{"compound": "amorphous SiO2 with 4.1 OH per nm²", "system": "reaction O-H* + Ru(tmm)(CO)3 → O-Ru(CO)3(tmm·H)* (Ru(tmm)(CO)3 = tricarbonyl(trimethylenemethane)ruthenium) at a full inhibitor layer of 2,2,6,6-tetramethyl-3,5-heptanedione (enol) (bound by Hthd + OH* → C11H19O2* + H2O; 1.4 per nm²), 1.45 nm² cell", "method": "HSE06-D3(BJ)//r2SCAN+rVV10", "remark": "not checked against measurements; an unconfirmed saddle; one patch of a glass that a learned potential made; the reference layer relaxed to a lower form; the slab has a lower form", "transition-state energy relative to the separated reactants [eV]": 1.53, "barrier height measured from the adsorbed state [eV]": 2.10, "ETS(inhibited) − ETS(uninhibited), each at its best site [eV]": 1.41}
{"compound": "a-TiO2 with a surface OH coverage of 4.1 per nm²", "system": "reaction O-H* + MoO2Cl2 → O-MoO2Cl* + HCl at a full inhibitor layer of butanethiol (bound by BuSH + OH* → C4H9S* + H2O; 2.7 per nm²), 1.46 nm² supercell", "method": "optB88-vdW//r2SCAN+rVV10", "remark": "not checked against measurements; an unconfirmed saddle; one patch of a glass that a learned potential made", "transition-state energy relative to the separated reactants [eV]": -0.55, "barrier height measured from the adsorbed state [eV]": 0.77, "ETS(inhibited) − ETS(uninhibited), each at its best site [eV]": 0.23}
{"compound": "4H-SiC(0001) that is otherwise covered with H", "system": "reaction B(CH3)3(g) → B(CH3)2* + CH3* (dissociative adsorption) at two neighbouring top atoms (bare Si and bare Si), 0.98 nm² surface cell", "method": "r2SCAN+rVV10", "remark": "this method missed its lab check on barriers; a spin crossing wasn't calculated; its electronic state is in doubt", "transition-state energy relative to the separated reactants [eV]": -0.61}
{"compound": "bare W(110) surface", "system": "reaction [C6H13S]* + HfCl4 → Cl* + [C6H13S]HfCl3 at a full inhibitor layer of hexanethiol (bound by HexSH → C6H13S* + ½ H2; 6.1 per nm²), 1.48 nm² supercell", "method": "optB88-vdW//r2SCAN+rVV10", "remark": "not checked against measurements; a higher saddle may lie on the way; an unconfirmed saddle", "transition-state energy relative to the separated reactants [eV]": 2.37, "barrier height measured from the adsorbed state [eV]": 2.70}
{"compound": "bare Cu(111) surface", "system": "reaction HfCp(NMe2)3 → Hf(C5H5)(NMe2)2* + NMe2* (HfCp(NMe2)3 = (cyclopentadienyl)tris(dimethylamido)hafnium) at a full inhibitor layer of 1,3-dimethylimidazol-2-ylidene (bound by IMe → C5H7N2* + ½ H2; 3.4 per nm²), 1.48 nm² supercell", "method": "optB88-vdW//r2SCAN+rVV10", "remark": "not checked against measurements; a surface atom is drawn up, over an unknown barrier; from a constrained structure, not a true saddle", "transition-state energy relative to the separated reactants [eV]": 2.13, "barrier height measured from the adsorbed state [eV]": 3.15, "ETS(inhibited) − ETS(uninhibited), each at its best site [eV]": 2.52}
{"compound": "hydrogenated amorphous silicon nitride (SiN:H) with 20% H (modelled as Si44N62H26)", "system": "reaction Si-N + HF → Si-F + H-N of one molecule with one Si-N bond, at one 1.8 Å bond picked as typical, with the attacked Si bonded to 4 N, and the leaving N to 3 Si at angles of 113° and 140° to the bond", "method": "r2SCAN+rVV10", "remark": "barely checked against measurements; the glass is a bond-switching model; probably about 0.2 eV too low, to judge by coupled cluster on molecules; the attacked bond doesn't fully break; a higher saddle may lie on the way", "barrier height ΔE‡ relative to the infinitely separated molecule and glass [eV]": 0.95, "energy barrier relative to the most stable pre-reaction complex at the bond [eV]": 1.22}
{"compound": "β-phase Si3N4(0001) covered by 6.0 OH and 6.0 NH per nm²", "system": "reaction O-[C3H9Si]* + MoO2Cl2 → O-MoOCl2(O[C3H9Si])* at a full inhibitor layer of (dimethylamino)trimethylsilane (bound by SiMe3(NMe2) + H* → SiC3H9* + C2H7N; 2.0 per nm²), 1.50 nm² supercell", "method": "HSE06-D3(BJ)//r2SCAN+rVV10", "remark": "not checked against measurements; the slab has a lower form", "transition-state energy relative to the separated reactants [eV]": 2.10, "barrier height measured from the adsorbed state [eV]": 2.60, "reaction energy with the products still adsorbed, referenced to the separated reactants [eV]": -0.39}
{"compound": "hydroxylated monoclinic ZrO2(-111), with 4.5 bridging OH per nm²", "system": "reaction O-H* + Ru(tmm)(CO)3 → O-Ru(CO)3(tmm·H)* (Ru(tmm)(CO)3 = tricarbonyl(trimethylenemethane)ruthenium) at a full inhibitor layer of trimethoxy(propyl)silane (bound by Si(nPr)(OMe)3 + H* → SiC5H13O2* + CH4O; 2.3 per nm²), less one molecule per cell,, 1.33 nm² cell", "method": "rev-vdW-DF2//r2SCAN+rVV10", "remark": "not checked against measurements; from a constrained structure, not a true saddle; the true top may be higher", "transition-state energy relative to the separated reactants [eV]": 0.24, "barrier height measured from the adsorbed state [eV]": 1.11, "ETS(inhibited) − ETS(uninhibited), each at its best site [eV]": -0.14}